Simulation summary

## PbGeTe4 (I422), +1% (001) biaxial strain
LDA+SOC results
mean density of states in a window of roughly ±0.2 eV centred on E_F: 0.207 states/eV per atom

## CoGe (P6/mmm)
r2SCAN-L results
mean density of states in a window of roughly ±0.2 eV centred on E_F: 0.426 states/eV per atom

## Ba2LiCu (P4/mmm)
MS1 results
mean density of states in a window of roughly ±0.2 eV centred on E_F: 0.946 states/eV per atom

## FeSnF6 (R-3)
r²SCAN results
remark: doubtful: the run may have ended in a false, metastable or unconverged electronic or spin state
mean density of states in a window of roughly ±0.2 eV centred on E_F: 0.634 states/eV per atom
DOS spin polarization near E_F: -98.17 %

## TaPt5 (Cmmm), at 8 GPa
PBEsol results
mean density of states in a window of roughly ±0.2 eV centred on E_F: 0.716 states/eV per atom

## RhIrCu6 (P4/mmm)
HSE06 results
remark: doubtful
mean density of states in a window of roughly ±0.2 eV centred on E_F: 0.572 states/eV per atom

## CoNiGe2Si2 (R-3m)
LDA results
mean density of states in a window of roughly ±0.2 eV centred on E_F: 0.213 states/eV per atom

## IrPdCuAl (F-43m), -1% uniaxial strain along [110]
LAK results
mean density of states in a window of roughly ±0.2 eV centred on E_F: 0.351 states/eV per atom
average Fermi velocity: 5.848 10⁵ m/s

## NbZr2 (P6/mmm)
r2SCAN+D3(BJ)-ATM results
mean density of states in a window of roughly ±0.2 eV centred on E_F: 1.194 states/eV per atom
average Fermi velocity: 3.401 10⁵ m/s

## VTaSi (P4/nmm)
PBEsol+SOC results
mean density of states in a window of roughly ±0.2 eV centred on E_F: 0.782 states/eV per atom

## Pt3Hg2 (P-3m1)
r²SCAN results
mean density of states in a window of roughly ±0.2 eV centred on E_F: 0.618 states/eV per atom

## ZnNbF6 (P312), at a pressure of 10 GPa
rSCAN results
mean density of states in a window of roughly ±0.2 eV centred on E_F: 1.260 states/eV per atom

## NbWO4 (Cmmm)
HSE06 results
mean density of states in a window of roughly ±0.2 eV centred on E_F: 0.359 states/eV per atom

## Y2Pt6B (Fm-3m), same cell size and shape as Y2Ni6B
HSE06 results
mean density of states in a window of roughly ±0.2 eV centred on E_F: 0.600 states/eV per atom

## AuBi (Cmcm)
vdW-DF results
mean density of states in a window of roughly ±0.2 eV centred on E_F: 0.558 states/eV per atom
average Fermi velocity: 6.562 10⁵ m/s

## LaZnGa3 (I4mm)
AM05 results
mean density of states in a window of roughly ±0.2 eV centred on E_F: 0.235 states/eV per atom

## Sn7C (P-43m), +1.5% shear strain between [001] and [110]
HSEsol results
mean density of states in a window of roughly ±0.2 eV centred on E_F: 0.167 states/eV per atom
strain energy per atom: 0.647 meV atom⁻¹
τ_shear: 0.510 GPa

## Ba2LaPdO6 (Fm-3m)
vdW-DF3-opt1 results
mean density of states in a window of roughly ±0.2 eV centred on E_F: 0.838 states/eV per atom

## cubic ZrAl3
HISS+SOC results
remark: doubtful: the k-mesh, or the interpolation on it, may be too coarse
mean density of states in a window of roughly ±0.2 eV centred on E_F: 0.442 states/eV per atom
average Fermi velocity: 7.447 10⁵ m/s

## ordered TiPtNiIn0.5Al0.5 (P-4m2), at a pressure of 6 GPa
vdW-DF3-opt2 results
mean density of states in a window of roughly ±0.2 eV centred on E_F: 0.794 states/eV per atom

## Ni3ZnAl2 (P4/mmm)
r²SCAN results
mean density of states in a window of roughly ±0.2 eV centred on E_F: 0.464 states/eV per atom
polarization-averaged intraband plasma energy: 6.513 eV
in-plane Drude plasma frequency: 6.515 eV
c-axis Drude plasma frequency: 6.509 eV
product of resistivity and electron mean free path, averaged over directions: 7.639 10⁻¹⁶ Ω m²
in-plane ρ_0 × λ (⊥ c): 7.432 10⁻¹⁶ Ω m²

## Mo4MgGeC2 (P-6m2)
optPBE-vdW results
mean density of states in a window of roughly ±0.2 eV centred on E_F: 0.531 states/eV per atom

## SrCu2Ge2 (I4/mmm)
r²SCAN results
mean density of states in a window of roughly ±0.2 eV centred on E_F: 0.308 states/eV per atom
polarization-averaged intraband plasma energy: 5.860 eV
in-plane Drude plasma frequency: 5.343 eV
c-axis Drude plasma frequency: 6.776 eV
product of resistivity and electron mean free path, averaged over directions: 12.92 10⁻¹⁶ Ω m²
in-plane ρ_0 × λ (⊥ c): 14.81 10⁻¹⁶ Ω m²

## V4W (R-3m), at 12 GPa
LDA results
mean density of states in a window of roughly ±0.2 eV centred on E_F: 1.241 states/eV per atom

## MgRhZn (Amm2), +1% biaxial strain in the (100) plane
PBEsol results
mean density of states in a window of roughly ±0.2 eV centred on E_F: 0.256 states/eV per atom
strain energy per atom: 2.128 meV atom⁻¹
⟨σ_∥⟩ (tension positive): 2.293 GPa

## Nb2ZnCl6 (C2/m), same cell size and shape as Nb2CdCl6
LDA results
mean density of states in a window of roughly ±0.2 eV centred on E_F: 0.266 states/eV per atom

## Sc2TiCu3 (Cmmm)
r²SCAN results
mean density of states in a window of roughly ±0.2 eV centred on E_F: 0.853 states/eV per atom
DOS spin polarization near E_F: 27.72 %
largest single-site spin moment (m_max): 0.826 μ_B

## PtNO2F6 (Cmmm), at 2 GPa
LDA results
mean density of states in a window of roughly ±0.2 eV centred on E_F: 0.695 states/eV per atom
DOS spin polarization near E_F: -57.92 %
largest single-site spin moment (m_max): 0.462 μ_B

## EuCa2Zn2 (Cmmm)
PBEsol+U results
mean density of states in a window of roughly ±0.2 eV centred on E_F: 0.890 states/eV per atom
DOS spin polarization near E_F: -1.25 %
largest single-site spin moment (m_max): 6.817 μ_B

## CaF2-type CoSi2, +2% (110) biaxial strain
LDA results
mean density of states in a window of roughly ±0.2 eV centred on E_F: 0.350 states/eV per atom
average Fermi velocity: 7.276 10⁵ m/s
strain energy per atom: 9.526 meV atom⁻¹
⟨σ_∥⟩ (tension positive): 5.732 GPa

## V2CuGa (P4/mmm)
r²SCAN results
mean density of states in a window of roughly ±0.2 eV centred on E_F: 0.803 states/eV per atom
average Fermi velocity: 3.416 10⁵ m/s
polarization-averaged intraband plasma energy: 5.101 eV
in-plane Drude plasma frequency: 5.619 eV
c-axis Drude plasma frequency: 3.862 eV
product of resistivity and electron mean free path, averaged over directions: 8.106 10⁻¹⁶ Ω m²

## NiCu3 (Pmmm)
PBEsol results
mean density of states in a window of roughly ±0.2 eV centred on E_F: 0.536 states/eV per atom
average Fermi velocity: 4.569 10⁵ m/s
polarization-averaged intraband plasma energy: 5.992 eV
product of resistivity and electron mean free path, averaged over directions: 8.214 10⁻¹⁶ Ω m²
ΔE relative to I4/mmm: -1.02 meV atom⁻¹